Computed values

Q: What does optB86b-vdW give for a 5-layer stack of BN in Ab Bc Cb Ba Ac stacking (stacking written from the bottom layer up, anion sites capitalized) (remark: not checked against measurements)?
A: The VBM energy with the top-side vacuum level set to zero is -5.575 eV and the E_CBM − E_vac (top side) is -1.551 eV.

Task: estimate the r2SCAN result for the asymmetric 78.6° tilt grain boundary about [110], (0 0 1)/(-7 7 2) in bcc Mo (remark: not checked against measurements).
Answer: grain boundary energy 1.88 J/m^2

Task: estimate the rev-vdW-DF2 result for CH2NCH2 adsorbed on Si-terminated NiSi2(111) (remark: this method missed its lab check).
Answer: formation energy (gas-phase references: CH₄, NH₃, H₂) 2.21 eV

Task: estimate the r2SCAN result for the point defect Hᵢ in β-silicon nitride (space group P6₃/m) (charge -1, Cs symmetry, local vibrational mode: the 2nd highest of 3).
Answer: H→D isotope shift of the defect's harmonic vibrational frequency -489.1 cm⁻¹ and harmonic H/D frequency ratio with the defect's H replaced by D 1.371

Q: What does LDA give for zinc-blende-type GaN alloyed with Ca and Zr at cation fractions of 8.33% and 8.33%, respectively (zero external stress, random alloy modelled by one Ga₄₀Ca₄Zr₄N₄₈ SQS) (remark: not checked against measurements)?
A: The unit-cell edge length a is 4.552 Å.

Task: estimate the PBEsol on rescaled r2SCAN geometries result for a free-standing 0.74 nm thick (111) film of NiAl (space group Pm-3m) (9 atomic layers, both faces Al-terminated, with 7.1 O atoms/nm² adsorbed in an ordered layer on the top face, 300 K, current along [1-21]) (remark: not checked against measurements).
Answer: ballistic conductance normalised to width 4.92 G₀/nm, ballistic conductance per unit area 0.513 ×10¹⁵ S/m², ballistic conductance per area normalized to the bulk value 0.489, electrical conductivity normalized to the bulk value for the same constant relaxation time 0.409 and ballistic conductance normalized to the clean-film value in the same crystallographic direction 0.517

Q: What does HISS give for V_O with added Cl near the a-SiO₂/a-InGaZnO₄ interface (model 2) (at a depth of 1.2 Å in amorphous InGaZnO₄ from interface 1) (remark: one site in one model; the defect moves or rebonds away from this site; a nearby site is lower; a lower structure may be missing; not checked against measurements)?
A: The passivation reaction energy referenced to Cl₂ molecules, with the Fermi level at mid-gap of amorphous InGaZnO₄ (negative = exothermic) is -0.55 eV and the energy change on passivation from HCl, evolving 1/2 H₂, with the Fermi level at midgap of amorphous InGaZnO₄ (exothermic < 0) is 0.47 eV.

Task: estimate the r2SCAN-D4//ωB97X-D3(BJ) result for the gas-phase dissociative ionization e⁻ + AlCl2(NEt2) → AlCl(NEt2)⁺ + Cl + 2 e⁻ (remark: not checked against measurements).
Answer: thermochemical threshold at 0 K 11.50 eV

Q: What does transition-state theory on rev-vdW-DF2//r2SCAN+rVV10 give for MoO2Cl2 adsorbed on a full inhibitor layer of acetic acid (bound by AcOH + OH* → C2H3O2* + H2O; 3.4 per nm²) on amorphous SiO2 with 4.1 OH per nm² (1.45 nm² cell, gas at 10 Pa) (remark: not checked against measurements; one patch of a glass that a learned potential made; the slab has a lower form; with estimated vibrations)?
A: The base-10 logarithm of the equilibrium fractional coverage of the intact adsorbate at 400 °C, without reactions is -9.2.

Task: estimate the r2SCAN + T-matrix and Boltzmann transport result for the point defect H_{P} in gallium phosphide (neutral, H relaxed off-center, resembling a vacancy-interstitial pair) (remark: this method missed its lab check).
Answer: κ_ph (T = 300 K, n_def = 1 × 10¹⁷ cm⁻³) 103 W/(m K), lattice thermal conductivity at 300 K for a defect concentration of 1 × 10¹⁸ cm⁻³ 96.7 W/(m K), phonon thermal conductivity at 300 K and a defect density of 1 × 10¹⁹ cm⁻³ 68.7 W/(m K), lattice thermal conductivity (LTC) with 1 × 10^20 defects/cm^3 at T = 300 K 32.2 W/(m K) and lattice part of the thermal conductivity at 300 K with 1 × 10²¹ defects per cm³ 13.3 W/(m K)

Task: estimate the ωB97M-V//ωB97X-D3(BJ) result for gaseous CF3Br (name: bromotrifluoromethane) (remark: a structure keeps a stray imaginary mode).
Answer: AIE 11.23 eV

Task: estimate the a collision-limit estimate on ωB97M(2)//PBE0-D3(BJ) result for the gas-phase reaction SbMe2(OSiMe3) → SbMe2 + OSiMe3 (remark: not checked against measurements).
Answer: upper-limit estimate of log10(k_∞ / s⁻¹) at T = 200 °C -21.9, upper-limit estimate of log10(k_∞ / s⁻¹) at T = 300 °C -14.7 and upper-limit estimate of log10(k_∞ / s⁻¹) at T = 400 °C -9.6